Simulation summary

Al$_{0.83}$Sc$_{0.17}$N with 12.5% cation-site La doping in the layered-hexagonal (h-BN-type) phase, layers held planar, stress-free, one quasi-random Al34Sc8La6N48 cell / HSE06 on r²SCAN+rVV10 geometries (remark: not checked against measurements) / relative energy with respect to the wurtzite phase 193.5 meV per formula unit